vacancy-compensated Sc-doped HfO₂ (monoclinic, P21/c) with 6.25% Sc on cation sites and 1.56% vacancies on O sites, polar-phase (111) in-plane lattice, ε∥ = +3%, this phase in its lowest-energy epitaxial orientation, single quasirandom Hf₃₀Sc₂O₆₃ supercell by r2SCAN+rVV10 (remark: not checked against measurements) => computed energy band gap (counting any defect levels) 4.14 eV
silicon, pair made of a lattice vacancy and a lattice vacancy (V_Si–V_Si), net spin moment: 1 μB for charge +1, 0 μB for charge 0 by HSE06 (remark: may be a broken-symmetry spin state; such values missed their lab check) => emission linewidth at 0 K for electron capture by the +1 charge state 0.12 eV, FWHM at 0 K of the luminescence from hole capture by a centre of charge 0 0.06 eV
NaTaO₃ (perovskite), single-domain (001) film, 0% biaxial epitaxial strain, Pnma, apc ≤ bpc, at 0 K and constant strain by LDA (remark: the same calculation in r2SCAN+rVV10 missed its lab check; the soft mode is very sensitive to the pseudopotentials) => average static dielectric constant 110, through-thickness static relative permittivity 108, static relative permittivity along the a axis 110, b-axis static dielectric constant 111, total (ionic + electronic) dielectric constant in the c direction 108
tetragonal P42/nmc Hf₀.₅Zr₀.₅O₂ with Sb substituting 12.5% of the cation sites and charge-compensating vacancies on 3.12% of the O sites, no applied stress, one SQS realization with cell contents Hf₁₄Zr₁₄Sb₄O₆₂ by PBEsol (remark: the same calculation in r2SCAN+rVV10 missed its lab check; the tetragonal cell is distorted, and is tetragonal only on average) => relative energy with respect to the ferroelectric Pca2_1 phase -14.9 meV per formula unit
amorphous Si₃N₄ with 4.3×10¹⁴ cm⁻² NH₂ and 4.3×10¹⁴ cm⁻² NH, reaction [C5H7O2]* + Ti(NMe2)4 → NMe2* + [C5H7O2]Ti(NMe2)3 (Ti(NMe2)4 = tetrakis(dimethylamido)titanium) at a full inhibitor layer of acetylacetone (enol) (bound by Hacac + NH2* → C5H7O2* + NH3; 3.4 per nm²), 10 Pa gas pressure, 1.16 nm² cell by transition-state theory on rev-vdW-DF2//r2SCAN+rVV10 (remark: not checked against measurements; from a constrained structure, not a true saddle; its edge-sharing tetrahedra may be unusually reactive; one patch of a glass that a learned potential made; the slab has a lower form; with estimated vibrations) => Arrhenius parameter Ea for the rate constant from the adsorbed state at 250 °C 5.39 eV, log10 of the first-order rate constant for reaction of the adsorbed species, in s⁻¹, at 250 °C -41.1, log10 of the reactive sticking coefficient at 250 °C -54.6
am-Al₂O₃ with 7.2 F per nm² of surface, reaction Al* + 3 F* + HCl(g) → Al vacancy + AlF2Cl(g) + HF(g) at a top Al atom (originally bonded to 2 O and 2 F), cell area 1.11 nm² by rev-vdW-DF2//r2SCAN+rVV10 (remark: r2SCAN+rVV10 missed its lab check on which materials etch; one patch of a glass that a learned potential made; the surface is metastable, as it has a lower form) => overall ΔE per removed atom 3.00 eV
H loss from cyclo[C(CHCH)CHCHCHCHCH]* to the surface, giving cyclo[C(CCH)CHCHCHCHCH]* + H*, on Mo(110) by optB88-vdW//rev-vdW-DF2 (remark: the same calculation in rev-vdW-DF2 missed its lab check) => activation energy (Ea) relative to the adsorbed reactant state 0.56 eV
the gas-phase dissociation HfF4(NH3) → HfF4 + NH3 by B2GP-PLYP-D3(BJ)//ωB97X-D3(BJ) (remark: not checked against measurements) => D_0 1.06 eV
CH adsorbed on CsCl-type RuSi(110) with Ru/Si termination by r2SCAN+rVV10//rev-vdW-DF2 (remark: the same calculation in rev-vdW-DF2 missed its lab check) => formation energy with CH₄(g) and H₂(g) as reference states 1.69 eV
loss of O⁻ from gaseous SeO₂⁻ to give SeO by ωB97M-V//ωB97X-D3(BJ) (remark: not checked against measurements) => dissociation energy at 0 K 4.44 eV
OH-terminated SiO₂(101) (α-cristobalite, single silanols, 4.9 OH nm⁻²), etch step (*O)3TiF + H2O(g) → (*O)2TiF(OH)···*OH (H2O adding across the Ti-O back bond; Ti in place of the reacting Si atom), in-plane cell area of 1.63 nm² by transition-state theory on r2SCAN+rVV10 (remark: this method missed its lab check on barriers) => log10 of the elementary-step rate per free surface site in s⁻¹ from the gas at p = 1 Torr and T = 250 °C 2.7, log10 of the elementary-step rate per free surface site in s⁻¹ from the gas at p = 1 Torr and T = 600 °C 2.6, log base 10 of the per-second reaction rate constant of the adsorbed species at 25 °C 3.2, log base 10 of the per-second reaction rate constant of the adsorbed species at 250 °C 7.4, log base 10 of the per-second reaction rate constant of the adsorbed species at 600 °C 9.7
a shorted capacitor of wurtzite Al0.67Sc0.33N (0001) between Ti-ended TiN(111) electrodes, 8 cation planes thick, ordered alloy with zigzag chains of the rarer cation, rock-salt TiN strained to fit the film, abrupt single-domain model by PBEsol in Quantum ESPRESSO on r2SCAN+rVV10 geometries (remark: not checked against measurements; the electrode is strained by up to 5.6%) => through-thickness electric field in the film (positive along P, negative against it) 5.5 MV/cm